DFT results

| Compound | Symmetry | System | Method | Remark | Result |
|---|---|---|---|---|---|
| SnGeS2 | - | sheet | rev-vdW-DF2 | - | average distance from each atom to its closest neighbor 2.500 angstrom; geometric thickness (center to center of the outermost atoms) 8.264 angstrom; lattice parameter a 3.862 angstrom; length of lattice vector b 4.314 angstrom; mean S–neighbor distance (3 nearest neighbors) 2.573 angstrom |
| trigonal Ti3Nb3Al2C4 | P-3m1, No. 164 | In_Al defect, 25% In substitution | DFT (PBEsol) | - | lattice parameter a 3.088 angstrom; unit-cell parameter c 18.89 angstrom; average distance from the impurity site to the 12 nearest atoms 3.048 angstrom; relative change in volume per atom 1.268 % |
| monoclinic TiWAl6 | C2/m, No. 12 | V_Al^0 defect (next to 8 Al, 3 Ti and 1 W), 24-atom cell, chemical potentials of the pure elements | r2SCAN meta-GGA | - | formation energy 2.34 eV |
| zircon-type YVO4(110) slab | - | film 5.0 angstroms in thickness | HSE06 hybrid DFT | - | valence band maximum below the vacuum level 8.63 eV |
| monoclinic Mg2SnBr6 | C2/m, No. 12 | - | PBEsol+D3 | doubtful: it includes the strain energy of another functional's geometry | formation energy per atom -1.49 eV atom⁻¹ |
| SnSi5Ge6 | P3m1 | B substituting for Si (site 3 of 5), 1 in 15 | DFT (PBE) | - | energy of substitution 0.70 eV |
| trigonal ordered In0.5Al0.5P0.5As0.5 | P3m1, No. 156 | - | HSE06@PBE | - | theoretical direct band gap 1.437 eV |
| orthorhombic Cs2PbSnBr3Cl3 | Cmmm, No. 65 | - | DFT-LDA | - | me* 0.14 m₀ |
| trigonal ordered In0.75Ga0.25Se | P3m1, No. 156 | V_Ga^0 defect, 32-atom cell, chemical potentials of the pure elements | SevenNet-0 (machine-learned potential) | doubtful: it includes the strain energy of another functional's geometry | formation energy 1.25 eV |
| orthorhombic TiMoSi | Ima2, No. 46 | - | r2SCAN meta-GGA | - | density of states within about 0.4 eV of the Fermi energy 0.698 states/eV per atom |
| GaAlSb2 | P-4m2 | Si substituting for Ga, 1 in 8 | DFT-LDA | - | lattice parameter a 4.319 angstrom; unit-cell parameter c 6.103 angstrom; average distance from the impurity site to the 4 nearest atoms 2.628 angstrom; relative change in volume per atom 0.546 % |
| rhombohedral BiScSTe2 | R3m, No. 160 | - | PBE+D3(BJ) | - | average volume per atom 27.5 Å³/atom |
| rhombohedral TiCrC2 | R-3m, No. 166 | V_Cr^0 defect, 28-atom cell, chemical potentials of the pure elements | revTPSS | doubtful: it includes the strain energy of another functional's geometry | formation energy 4.75 eV |
| rhombohedral NaBiS2 | R-3m, No. 166 | - | r2SCAN meta-GGA | - | average volume per atom 23.9 Å³/atom |
| monoclinic ordered W0.5Mo0.5Si2(100) slab | C2/m, No. 12 | film 3.9 angstroms in thickness | DFT (PBE) | doubtful: it includes the strain energy of another functional's geometry | surface energy γ 2.41 J m-2 |
| Na3LiS4 | P3m1 | N substituting for S (site 4 of 8), 12.5% N | PBE+D3 | - | total spin magnetic moment of the cell 1 μB; highest spin magnetic moment among all atomic sites 0.425 μB |